r2SCAN+rVV10 gives the reaction O-H* + Mn(EtCp)2 → O-Mn(EtCp)* + EtCpH (first ligand exchange) on hydroxylated α-cristobalite SiO2(101) with 4.9 single silanols per nm² (1.63 nm² simulation cell) (remark: not checked against measurements; the gas's spin state is unsure) an adsorption energy before reaction (negative if bound) of -1.35 eV, a reaction energy with both reactants and products at infinite separation of -0.24 eV, an overall reaction energy at the best site found, separated reactants to separated products of -0.76 eV and a pre-desorption reaction energy, from separated reactants to adsorbed products of -1.36 eV.
HSE06-D3(BJ)//r2SCAN+rVV10 gives the reaction SiH4(g) + Cl* → H* + SiH3Cl(g) (exchange with a surface group; the two bonds swap partners) at a surface Si atom on Cl-covered Si(001)-2×1, with one Ge atom just under the site (2.36 nm² cell) (remark: not checked against measurements) an adsorption energy before reaction (negative if bound) of -0.18 eV, a reaction energy with both reactants and products at infinite separation of 0.04 eV and a pre-desorption reaction energy, from separated reactants to adsorbed products of 0.02 eV.
RPBE//r2SCAN+rVV10 predicts that the etch step (*Ge)SiCl3 + Cl(g) → *Ge• + SiCl4(g) (Cl• breaking the last Si-Ge back bond, from the Si side; once the site has reacted with 2 Cl2; Ge in place of three of the site's Si neighbours) on (2×1) Si(100) with Cl on every dimer atom, one each (in-plane supercell area: 1.18 nm2) (remark: not checked against measurements; includes the strain of a crowded layer; without the halogen atom's spin-orbit coupling) has an adsorption energy before reaction (negative if bound) of -0.16 eV.
r2SCAN+rVV10 gives the reaction Si2H6(g) → SiH3* + SiH3* (dissociative adsorption) at the two atoms of one dimer (bare Si and bare Si) on H-covered silicon (001) surface with 2×1 periodicity, apart from the reaction site, containing one subsurface C atom just under the reaction site (2.36 nm² simulation cell) (remark: not checked against measurements) an adsorption energy before reaction (negative if bound) of -0.47 eV and an energy of reaction, from isolated reactants to product of -2.68 eV.
RPBE//r2SCAN+rVV10 predicts that the etch step (*Ge)2GeCl2 + Cl(g) → (*Ge)GeCl3 + *Ge• (Cl• breaking the Ge-Ge back bond; once the site has reacted with 1 Cl2) on (2×1) Ge(100) with Cl on every dimer atom, one each (in-plane supercell area: 1.28 nm2) (remark: not checked against measurements; includes the strain of a crowded layer; without the halogen atom's spin-orbit coupling) has an adsorption energy before reaction (negative if bound) of -0.13 eV.
RPBE//r2SCAN+rVV10 gives the etch step (*N)2(*NH)Si(OH) + HF(g) → (*N)2(*NH)SiF + H2O(g) (HF replacing OH, with a neighbouring group of the surface as the proton's relay) on β-Si3N4(0001) with 6.0 × 10¹⁴ OH/cm² and 6.0 × 10¹⁴ NH/cm² (lateral cell size: 1.50 nm²) (remark: not checked against measurements; the surface is metastable, as it has a lower form) a reactant adsorption energy (negative if bound) of -0.27 eV, an E_rxn (non-interacting products minus non-interacting reactants) of -0.41 eV, an energy change on forming the adsorbed products from the separated reactants of -0.50 eV and an E_des of the gaseous product of 0.08 eV.